Computed values

compound	space group	case	method	remark	result
TaV₃P₂	I4mm	-	DFT (PBEsol)	without LO-TO splitting	top zone-centre optical mode 436 cm⁻¹
BaYSe₂F	P4/mmm	-	DFT (PBEsol)	-	second-order elastic constant C13 16.87 GPa; second-order elastic constant C33 159.0 GPa; second-order elastic constant C44 19.20 GPa; Poisson's ratio from the Hill-averaged bulk and shear moduli 0.269; vL (polycrystal) 4.528 km s⁻¹; transverse elastic wave velocity in the polycrystal 2.546 km s⁻¹
2H-BaNiO₃	-	-	HSE06 hybrid DFT	-	calculated minimum direct energy gap 3.355 eV
CaAg₂Ge₂	I4/mmm	uniaxially strained by -2% along [110]	r2SCAN meta-GGA	without LO-TO splitting	top zone-centre optical mode 259 cm⁻¹
PdAlO₂	P6₃/mmc	-	r2SCAN meta-GGA	-	theoretical density 6.627 g/cc; ⟨dNN⟩ 1.928 angstrom; lattice parameter a 2.830 angstrom; length of lattice vector c 11.95 angstrom; average of the 6 shortest interatomic distances from the Al site 1.895 angstrom
Sn₂S₅	C2/m	-	r2SCAN meta-GGA	-	electron band mass 0.49 mₑ
La2Cr2O3S2	I4/mmm	-	r2SCAN+SOC	not the ground state	DOS near EF (about ±0.2 eV) 0.272 states/eV per atom; maximum local spin moment 3.696 μB; maximum absolute local orbital moment 0.025 μB
SrPbCu₂As₂	P3̄m1	-	r2SCAN+SOC	-	formation enthalpy -0.47 eV atom⁻¹
NaIrF₆	R3̄	uniaxially strained by -1.5% along [11̄00]	r2SCAN meta-GGA	doubtful: the cells may be in different spin or electronic states, so their differences needn't come from the stated change; without LO-TO splitting	top zone-centre optical mode 670 cm⁻¹
Ga2SeTe2	Imm2	at 8 GPa	DFT (PBEsol)	-	mean atomic volume 24.3 Å3/atom
Nb₇MoC₄	P3m1	-	r2SCAN+D3(BJ)-ATM	-	formation enthalpy -0.56 eV atom⁻¹
Ba2TiTaO6	Fm-3m	-	r2SCAN meta-GGA	-	formation enthalpy -3.37 eV atom⁻¹